Calculations on ZnMe2 adsorbed on Si(111), with one H on each top Si atom (non-dissociative adsorption, θ = 0.87 nm⁻²) with r²SCAN+rVV10 yield a shortest adsorbate-surface Zn(ads)···H(surf) contact (non-bonded) of 2.40 Å.